{"compound": "C₂₆H₂₈CoN₂O₁₀", "space_group": "P-1, No. 2", "method": "r²SCAN+rVV10", "mean Bader basin volume V_Bader of N [Å3]": 12.3, "mean Bader basin volume V_Bader of H [Å3]": 4.8, "mean Bader basin volume V_Bader of Co [Å3]": 9.2, "mean Bader basin volume V_Bader of C [Å3]": 9.3, "mean Bader basin volume V_Bader of O [Å3]": 16.1}
{"compound": "Bi3 Ca1 La2", "space_group": "Immm, No. 71", "method": "r²SCAN+rVV10", "mean Bader basin volume V_Bader of Ca [Å3]": 16.0, "mean Bader basin volume V_Bader of La [Å3]": 25.1, "mean Bader basin volume V_Bader of Bi [Å3]": 49.4}
{"compound": "Sr2CuPtO6", "space_group": "P21/c", "method": "r²SCAN+U", "mean Bader basin volume V_Bader of Sr [Å3]": 15.5, "mean Bader basin volume V_Bader of Cu [Å3]": 8.4, "mean Bader basin volume V_Bader of Pt [Å3]": 11.1, "mean Bader basin volume V_Bader of O [Å3]": 12.1}
{"compound": "Y4N2SeS2", "space_group": "C2/m", "method": "r²SCAN", "mean Bader basin volume V_Bader of Y [Å3]": 14.8, "mean Bader basin volume V_Bader of N [Å3]": 19.7, "mean Bader basin volume V_Bader of Se [Å3]": 30.1, "mean Bader basin volume V_Bader of S [Å3]": 34.0}
{"compound": "Ag1 Au6 Cu2", "space_group": "C2/m, No. 12", "method": "r²SCAN", "mean Bader basin volume V_Bader of Cu [Å3]": 11.7, "mean Bader basin volume V_Bader of Ag [Å3]": 15.3, "mean Bader basin volume V_Bader of Au [Å3]": 18.0}
{"compound": "Ti2RuRh9", "space_group": "P4/mmm", "method": "r²SCAN", "mean Bader basin volume V_Bader of Ti [Å3]": 8.9, "mean Bader basin volume V_Bader of Ru [Å3]": 13.4, "mean Bader basin volume V_Bader of Rh [Å3]": 15.0}
{"compound": "Ca5 Pd1 Zn4", "space_group": "P4/mmm, No. 123", "method": "r²SCAN", "mean Bader basin volume V_Bader of Ca [Å3]": 15.0, "mean Bader basin volume V_Bader of Pd [Å3]": 31.9, "mean Bader basin volume V_Bader of Zn [Å3]": 32.5}
{"compound": "Ba2 Ga6 Pd1 Ru1", "space_group": "R-3m, No. 166", "method": "r²SCAN", "mean Bader basin volume V_Bader of Ba [Å3]": 27.7, "mean Bader basin volume V_Bader of Ru [Å3]": 22.2, "mean Bader basin volume V_Bader of Pd [Å3]": 24.1, "mean Bader basin volume V_Bader of Ga [Å3]": 20.3}
{"compound": "Fe1 Ni1 Ti1 Zn1", "space_group": "F-43m, No. 216", "method": "r²SCAN", "mean Bader basin volume V_Bader of Ti [Å3]": 9.6, "mean Bader basin volume V_Bader of Fe [Å3]": 13.6, "mean Bader basin volume V_Bader of Ni [Å3]": 14.2, "mean Bader basin volume V_Bader of Zn [Å3]": 12.7}
{"compound": "KSrInBr6", "space_group": "P-31c", "method": "r²SCAN+rVV10", "mean Bader basin volume V_Bader of K [Å3]": 22.2, "mean Bader basin volume V_Bader of Sr [Å3]": 19.8, "mean Bader basin volume V_Bader of In [Å3]": 15.2, "mean Bader basin volume V_Bader of Br [Å3]": 42.7}
{"compound": "C₉H₈N₂O₇", "space_group": "Fdd2, No. 43", "method": "r²SCAN+rVV10", "mean Bader basin volume V_Bader of C [Å3]": 6.7, "mean Bader basin volume V_Bader of H [Å3]": 5.8, "mean Bader basin volume V_Bader of O [Å3]": 16.0, "mean Bader basin volume V_Bader of N [Å3]": 9.9}
{"compound": "Ba2PbSbAs", "space_group": "P21/m", "method": "r²SCAN+rVV10", "mean Bader basin volume V_Bader of Ba [Å3]": 31.6, "mean Bader basin volume V_Bader of Pb [Å3]": 39.1, "mean Bader basin volume V_Bader of Sb [Å3]": 50.0, "mean Bader basin volume V_Bader of As [Å3]": 42.4}
{"compound": "Au1 Ba3 Pd8", "space_group": "R3m, No. 160", "method": "r²SCAN", "mean Bader basin volume V_Bader of Ba [Å3]": 22.5, "mean Bader basin volume V_Bader of Pd [Å3]": 19.5, "mean Bader basin volume V_Bader of Au [Å3]": 23.6}
{"compound": "F3 V1", "space_group": "C2/c, No. 15", "method": "r²SCAN+U", "mean Bader basin volume V_Bader of V [Å3]": 7.8, "mean Bader basin volume V_Bader of F [Å3]": 14.2}
{"compound": "BaFe2O4", "space_group": "P6322", "method": "r²SCAN+U", "mean Bader basin volume V_Bader of Ba [Å3]": 26.4, "mean Bader basin volume V_Bader of Fe [Å3]": 10.1, "mean Bader basin volume V_Bader of O [Å3]": 16.5}
{"compound": "ordered YIn₀.₅Ga₄.₅", "space_group": "P4/mmm, No. 123", "method": "r²SCAN", "mean Bader basin volume V_Bader of Y [Å3]": 15.4, "mean Bader basin volume V_Bader of In [Å3]": 20.8, "mean Bader basin volume V_Bader of Ga [Å3]": 20.4}